GGA-PBE run on RuCoPtNi in Pmmm (remark: doubtful) finished: volume = 13.0 Å³ per atom
GGA-PBEsol run on hexagonal CoBC in P-6m2, under 1.5 GPa finished: calculated band gap = 0.00 eV
GGA-PBEsol run on monoclinic Ni3CoSiGe3 in Pm, +6.75% [100]/[010] shear strain finished: density of states within about 0.2 eV of the Fermi level = 0.302 states/eV per atom, energy relative to the unstrained cell = 23.59 meV/atom, shear stress = 8.784 GPa
PW91 run on tetragonal WGe2 in I4/mmm, under uniaxial strain of +1.5% in the [001] direction, other dimensions fixed finished: density of states within about 0.2 eV of the Fermi level = 0.306 states/eV per atom, mean Fermi velocity = 4.746 10⁵ m/s
DFT-LDA run on orthorhombic Ni3Fe3O8 in Imm2 (remark: doubtful: it includes the strain energy of another functional's geometry) finished: formation energy = -1.35 eV per atom
r²SCAN run on Ni finished: net magnetic moment = 0.74 μB per atom [observed: saturation moment per atom = 0.616 μB (extrapolated to 0 K)]
HSE06@PBE run on 8H-SiC in P6_3mc, under biaxial strain of +0.75% in the (0001) plane finished: calculated smallest direct gap = 3.898 eV [observed: unstrained SiC (3C, F-43m): smallest direct gap = 6.0 eV (298 K)]
WC run on tetragonal In2Ni9Nb in P4/mmm (remark: doubtful) finished: density of states within about 0.4 eV of the Fermi level = 0.569 states/eV per atom